Within r2SCAN meta-GGA, Ga substituting for Pt in Sr3CoPtO6 [R-3c] (1 in 4) (remark: doubtful: the run may have ended in a false, metastable or unconverged electronic or spin state) is found to have a substitution energy E_sub of -3.49 eV.
A substitutional iodine impurity at the tellurium site (next to 3 W) in WMoSe2Te2 [Pmm2] (1 in 8) was studied in DFT-LDA (remark: doubtful: it includes the strain energy of another functional's geometry), where its substitution energy E_sub equals 0.38 eV.